{"compound": "sulvanite Cu3VS4", "space_group": "P-43m", "system": "temperature: 300", "method": "Boltzmann equation in r²SCAN+rVV10", "average lattice thermal conductivity at room temperature (r2SCAN+rVV10) [W m⁻¹ K⁻¹]": 10.7, "lattice thermal conductivity along the least conductive direction at room temperature (BTE, r2SCAN) [W m⁻¹ K⁻¹]": 10.75, "κL anisotropy (max/min) at room temperature from the r²SCAN phonon BTE": 1.00, "mean fractional phonon linewidth at room temperature from r²SCAN Boltzmann transport calculations [%]": 1.43, "relative coherence contribution to the lattice thermal conductivity at room temperature (BTE, r2SCAN) [%]": 1.15}